Al3Ir in P6_3/mmc / r2SCAN meta-GGA / enthalpy of formation: -0.74 eV atom⁻¹
Si6ICl2 in C2/m / r²SCAN+rVV10 / enthalpy of formation: -0.41 eV atom⁻¹
GaAcO in Cmcm / r2SCAN meta-GGA / enthalpy of formation: -2.23 eV atom⁻¹
LiSiBO4 in I-4 / r2SCAN meta-GGA / enthalpy of formation: -2.71 eV atom⁻¹